Computed values

BaMgBiF (P4/nmm), (100) surface, 13.9 Å film | PBEsol+D3 | valence band maximum below the vacuum level 2.93 eV
La6IrRhO14 (C2/m) | r²SCAN (remark: doubtful) | G_VRH 60.68 GPa | Hill-averaged Young's modulus 156.5 GPa | mixing enthalpy with respect to Cmcm La3IrO7 and Cmcm La3RhO7 -10.26 meV per atom | Poisson's ratio from the Hill-averaged bulk and shear moduli 0.290 | longitudinal wave speed cL in a polycrystal 5.392 km s⁻¹ | isotropic aggregate VS 2.934 km s⁻¹
monoclinic Al2 Se5 (C2/m), atomically thin sheet, 4 monolayers | rVV10 | cleaving energy 0.36 J m-2
hexagonal Al3 Co1 Ta2 (P63/mmc), neutral vacancy on the aluminum sublattice (VAl), 36 atoms/cell | HSE06 | DOS within ~0.4 eV of EF 0.538 states/eV per atom
hexagonal Lu5 Tl3 (P63/mcm), neutral vacancy on the lutetium sublattice (VLu) (8-fold site), 32-site supercell, μ_Tl at the Tl-rich limit | r²SCAN | formation energy 1.85 eV
trigonal Cu2PtC6N8H6 (P-3m1), neutral carbon antisite on the copper site (CCu), 69 atoms/cell | r2SCAN+D3(BJ) | computed widest gap in the density of states around EF 1.940 eV | computed ε(lowest unoccupied) − ε(highest occupied) 1.940 eV
tetragonal Ba2 Ge4 Ir1 Pt3 (P-4m2) | TM | DOS within ~0.4 eV of EF 0.560 states/eV per atom
Y4Cu4O4Se3S (I4mm) | HSE06 | theoretical density 6.046 g/cm^3 | average nearest-neighbour interatomic distance 2.336 Å | a-axis length 5.462 Å | cell length c 17.36 Å | mean Se–neighbor distance (4 nearest neighbors) 2.520 Å | mean S–neighbor distance (4 nearest neighbors) 2.404 Å
monoclinic Se3 Te3 Ti1 Zr2 (Cm) | SCAN+rVV10 | computed VBM–CBM gap 0.00 eV
filled skutterudite LaRu4As12 (Im-3), lead replacing arsenic (PbAs), 1-in-24 replacement | HISS | DOS within ~0.4 eV of EF 0.218 states/eV per atom
Ca2Pd3 (P4/mbm), (101) surface, 10.7 Å film | MS-PBEl | WF 2.83 eV
monoclinic O4 W1 Zn2(001) surface (C2/c), 8.7 Å thick | HSE06 (remark: doubtful: the cells may differ in a second way, such as a distortion that only some of them made, so their differences needn't come from the stated change) | surface energy γ 0.71 J m-2
cubic Ca1 O6 Ru1 Sr2 (Fm-3m) | HSEsol (remark: not the ground state) | computed VBM–CBM gap 0.00 eV
orthorhombic Ga1 Ti2(001) surface (Cmcm), 9.1 Å thick | mBEEF | DOS within ~0.2 eV of EF 1.357 states/eV per atom
monoclinic Ge3 Si3 Ta2 W1 (C2), neutral vacancy on the tantalum sublattice (VTa), 27 atoms per supercell, pure elements as reference | optB88-vdW (remark: doubtful: it includes the strain energy of another functional's geometry) | formation energy 1.80 eV
tetragonal Bi1 In1 Pt5 (P4/mmm), cadmium replacing bismuth (CdBi), 1-in-4 replacement | PBEsol | ΔE_sub 0.31 eV